Computed values

Within DFT-HSE06, ordered Sc₀.₇₅In₀.₂₅N in I4/mmm is found to have a theoretical minimum vertical band gap of 1.802 eV.
Ca1 O4 W1 in I4₁/a was studied in DFT-HSE06, where its theoretical band gap equals 5.59 eV.